Crystal & Symmetry & System & Method & Remark & Result \\
\hline
Ca-Y compound Ca$_{8}$Y & I4/mmm & - & vdW-DF2 & - & N(E) within ~0.2 eV of E$_{F}$ 1.651 states/eV per atom \\
Ca-Sn-Bi compound CaSn$_{2}$Bi$_{2}$ & Cmcm & (001) surface plane, film thickness 4.6 Å & GGA-PBEsol & - & N(E) within ~0.2 eV of E$_{F}$ 0.444 states/eV per atom \\
TlCoCl$_{3}$ (thallium cobalt trichloride) & P6$_{3}$/mmc & (10-10) surface plane, film thickness 5.9 Å & GGA-PBEsol & - & N(E) within ~0.2 eV of E$_{F}$ 0.824 states/eV per atom; electron spin polarization in an energy window around E$_{F}$ -94.30 %; maximum site-projected spin moment 2.434 μ_B \\
Y-Cu-Zn compound Y$_{3}$Cu$_{2}$Zn$_{4}$ & - & (001) surface slab, approximately 8 Å thick, indexed in the ordered unit cell, with Sc on the outermost Y sites & vdW-DF-cx & - & N(E) within ~0.2 eV of E$_{F}$ 0.900 states/eV per atom \\
Mn-Fe-Co compound MnFe$_{3}$Co$_{2}$ & Cmmm & (010) surface plane, film thickness 11.9 Å & vdW-DF-cx & - & N(E) within ~0.2 eV of E$_{F}$ 0.973 states/eV per atom; electron spin polarization in an energy window around E$_{F}$ 16.65 %; maximum site-projected spin moment 2.795 μ_B \\
WRh2Co & Ama2 & - & r²SCAN & - & N(E) within ~0.2 eV of E$_{F}$ 0.474 states/eV per atom; electron spin polarization in an energy window around E$_{F}$ -17.27 %; maximum site-projected spin moment 1.298 μ_B \\
Ba-Mg compound BaMg$_{3}$ & P6$_{3}$/mmc & (0001) surface plane, film thickness 8.1 Å & HSE & doubtful & N(E) within ~0.2 eV of E$_{F}$ 0.944 states/eV per atom \\
magnesium indium nitride (Mg$_{2}$InN) & - & (11-20) surface slab, approximately 8 Å thick, indexed in the ordered unit cell, with Sc on the outermost In sites & GGA-PBEsol & doubtful & N(E) within ~0.2 eV of E$_{F}$ 0.408 states/eV per atom \\